Formula & Case & Method & Remark & Vertical distance above the highest heavy atom of the adsorbate-free surface [Å] \\
\hline
amorphous HfO2 with a surface OH density of 6.7 nm⁻² & F atom (bonded to S; F-S 1.66 Å) of intact adsorbed SF4, coverage 0.84 per nm² & r²SCAN+rVV10 & one small patch, and a learned potential made the glass & -0.9 \\
F-terminated α-cristobalite SiO2(101) (4.9 F/nm²) & Cl atom (bonded to Ta; Cl-Ta 2.32 Å; one of 4 alike) of intact adsorbed TaCl5, coverage 0.61 per nm² & r²SCAN+rVV10 & - & 1.4 \\